Computed values

Crystal	System	Functional	Remark	Initial-state In 1s core-level binding energy shift relative to the In average in the defect-free film [eV]	In 1s binding energy shift in the initial-state approximation, relative to the same atom without the defect [eV]
amorphous InGaZnO$_4$	In atom (bonded to 5 O; 3.05 Å from the defect) at an O vacancy holding two H (charge 0; as two H on metals; the missing O was bonded to 2 Ga and 1 Zn; nearest metals Ga at 1.9 Å, Zn at 2.1 Å, Ga at 2.5 Å, Ga at 3.1 Å and Zn at 3.4 Å)	r2SCAN meta-GGA	not checked against measurements; a learned potential made the glass; with the core hole its sign may differ	-0.19	0.04
amorphous indium gallium oxide with an atomic In:Ga ratio of 3:1	In atom (neighbours O at 2.09, 2.13, 2.17, 2.17 and 2.22 Å; nearest metal In at 3.23 Å; 2.77 Å from the defect) at an O vacancy (charge +2; the missing O was bonded to 3 In; nearest metals In at 2.3 Å, In at 2.4 Å, In at 2.5 Å, In at 2.8 Å and Ga at 3.7 Å)	r2SCAN meta-GGA	not checked against measurements; a learned potential made the glass; without the cell's charged background, about 0.2 eV higher per unit of positive charge; with the core hole its sign may differ	0.50	0.53
amorphous oxide with a metal composition of In:Ga:Zn = 10:1:1	In atom (bonded to 5 O; 3.11 Å from the defect) at an O vacancy holding two H (charge 0; as two H on metals; the missing O was bonded to 2 In, 1 Ga and 1 Zn; nearest metals Ga at 2.2 Å, Zn at 2.2 Å, In at 2.2 Å, In at 2.3 Å and In at 3.6 Å)	r2SCAN meta-GGA	not checked against measurements; a learned potential made the glass; with the core hole its sign may differ	-0.02	0.02
amorphous In-Zn oxide (In:Zn = 1:1)	In atom (bonded to 5 O; 3.78 Å from the defect) at interstitial H (charge +1; as a hydroxyl; nearest metals Zn at 2.5 Å, Zn at 2.6 Å, Zn at 2.6 Å, Zn at 2.7 Å and Zn at 2.7 Å)	r2SCAN meta-GGA	not checked against measurements; a learned potential made the glass; the structure isn't a minimum in HSE06; includes a lasting rearrangement of the glass; without the cell's charged background, about 0.2 eV higher per unit of positive charge; with the core hole its sign may differ	-0.20	0.05